Q: What does harmonic transition-state theory on optB88-vdW//rev-vdW-DF2 give for the decomposition of adsorbed Rh(CH₂CHCH₂)(CO)₂ to adsorbed Rh(CH₂CHCH₂)(CO) and CO over the rhodium (211) surface with 7.5 preadsorbed CO per square nanometer (simulation cell of 1.07 nm² in the surface plane) (remark: the same calculation in rev-vdW-DF2 missed its lab check on clean surfaces' barriers; may be too fast, as any rise to the separated fragments isn't counted)?
A: The log10 of the reactive uptake coefficient at 300 °C, excluding site blocking by the layer is 0.0.

Q: What does r2SCAN-D4//ωB97X-D3(BJ) give for the gas-phase protolysis Rh(hfac)(CO)2 + (CH3)3CNH2 → Rh((CH3)3CNH)(CO)2 + Hhfac (Hhfac: hexafluoroacetylacetone (enol), hfac: hexafluoroacetylacetonate) (remark: the same calculation in ωB97M-V missed its lab check on transition metals' reaction enthalpies)?
A: The H(products) − H(reactants) at 298 K is 141.7 kJ/mol.

Q: What does HSE06 give for the Al-Be pair (AlGa–BeGa) in monoclinic Ga₂O₃ (charge 0, spin 1/2, on the Ga site with 4 O at a mean 1.84 Å and the Ga site with 6 O at a mean 2.00 Å, about C1 symmetry, nucleus: Ga with 6 O at 1.92 to 2.08 Å, 2.08 Å from the atom with the most spin, the lower in isotropic coupling's size of 2 such) (remark: the isotropic part lacks core polarization)?
A: The ⁶⁹Ga A-tensor eigenvalue of least magnitude is -50.7 MHz, the middle principal value of A(⁶⁹Ga) by magnitude is -51.0 MHz and the ⁶⁹Ga principal hyperfine coupling constant (largest in magnitude) is -53.6 MHz.

Q: What does r2SCAN+rVV10 give for Ti on S's site in free-standing monolayer 1T-HfS2 (remark: depends on the cell's size; the same atoms are lower as another defect; a lower bound, as the guest's own compounds aren't counted; not checked against measurements)?
A: The E_form (neutral, Hf-rich, hcp Ti reservoir) is 2.19 eV and the E_form (neutral, S-rich, hcp Ti reservoir) is 4.79 eV.

Task: estimate the HSE06 result for the N-Si pair (NO–SiAl) in alpha-Al₂O₃ (charge -1, spin 1/2, about C1 symmetry, nucleus: Si with 1 N at 1.68 Å and 2 O at 1.76 to 1.77 Å, part of the defect and with the most spin) (remark: this charge is never the stable one; the isotropic part lacks core polarization).
Answer: smallest-magnitude principal value of the ²⁹Si hyperfine tensor -2012 MHz, ²⁹Si principal hyperfine coupling constant (intermediate in magnitude) -2013 MHz and ²⁹Si HF tensor principal value A_ii (largest in magnitude) -2187 MHz

Q: What does HSE06 ΔSCF on r2SCAN+rVV10 geometries give for an O atom (in C3H8AlO2; bonded to C and Al; accepting 2 H bonds from O) of the adsorbed product of the step O-AlMe(OiPr)* + H2O → O-Al(OH)(OiPr)* + CH4 (earlier: AlMe2(OiPr) monomer binds at O-H and loses Me as CH4) on hydroxylated (0001) surface of hexagonal La₂O₃ with 10.0 OH groups per nm² (adsorption density 0.83 nm⁻²) (remark: its lab check passed, but had no case like this; one of several forms of this termination; the surface is metastable, as it has a lower form; the product may have lower forms; a little less sure, as it converged slowly)?
A: The binding energy E_b of the oxygen 1s level with respect to the vacuum level of the surface without adsorbates (calibrated to one measured line) is 535.14 eV.

Q: What does HSE06 give for interstitial Cl (Clᵢ) in rhombohedral Bi₂Se₃ (atoms exchanged with reservoirs of the pure elements) (remark: a lower state may be missing; not checked against measurements)?
A: The defect formation energy at mid-gap is 0.73 eV, the defect charge state q (E_F at midgap) is 1 e and the defect formation energy at the valence band maximum (q = +1) is 0.32 eV.

Q: What does r2SCAN+rVV10 give for a C atom (bonded to H, O and 2 C) of intact adsorbed AlMe2(OiPr) on pristine MgO (100) facet (adsorption density 0.71 nm⁻²)?
A: The bonded C–H distance is 1.10 Å, the bonded C–O distance is 1.41 Å, the interatomic distance between bonded C atoms is 1.52 Å and the height relative to the topmost heavy atom of the surface before adsorption is 3.3 Å.

Q: What does RPBE on rescaled r2SCAN geometries give for interstitial H paired with F sitting off-centre in the Ru vacancy in hexagonal Ru (space group P6₃/mmc) (96-site supercell, F–H distance 2.04 Å, no shared host neighbors, F coordinated by 4 Ru and H by 3 Ru) (remark: not checked against measurements; may include binding to the vacancy beside F; the interaction reaches far, so further shells and periodic images may matter)?
A: The E_b (positive if bound) is 0.256 eV.

Task: estimate the r2SCAN result for a Zn atom (bonded to 4 O; 3.69 Å from the defect) at an O vacancy (charge +2; the missing O was bonded to 2 Ga and 2 Zn; nearest metals Ga at 2.1 Å, Zn at 2.2 Å, Ga at 2.4 Å, Ga at 3.5 Å and Zn at 3.5 Å) in amorphous Ga-Zn oxide (Ga:Zn = 2:1) (remark: such values missed their lab check; a learned potential made the glass; includes a lasting rearrangement of the glass).
Answer: C_Q(⁶⁷Zn) 14.5 MHz and asymmetry parameter of the nuclear quadrupole interaction 0.43

Q: What does r2SCAN give for an In atom (bonded to 6 O; 2.29 Å from the defect) at an O vacancy (charge +2; the missing O was bonded to 4 In; nearest metals In at 2.0 Å, In at 2.2 Å, In at 2.3 Å, In at 2.3 Å and Ga at 3.4 Å) in non-crystalline In–Ga–Zn oxide with [In]:[Ga]:[Zn] = 10:1:1 (remark: such values missed their lab check, which had only other elements; a learned potential made the glass)?
A: The C_Q (e²qQ/h) of ¹¹⁵In is -134 MHz and the asymmetry parameter of the nuclear quadrupole interaction is 0.77.

Task: estimate the HSE06-D3(BJ)//r2SCAN+rVV10 result for the reaction Hf* + 4 F* + pyridine(g) → Hf vacancy + HfF4(py)(g) (py = pyridine) at a top Hf atom (originally bonded to 6 F; already out on the surface, 6.3 Å from its lattice site) on fluorinated (1̄11) facet of m-HfO₂ carrying 18.3 F per square nanometre (reconstructed surface, 1.31 nm² cell) (remark: not checked against measurements; the surface has many rebuilt forms, and lower ones may exist; the surface is metastable, as it has a lower form).
Answer: overall ΔE per removed atom 1.34 eV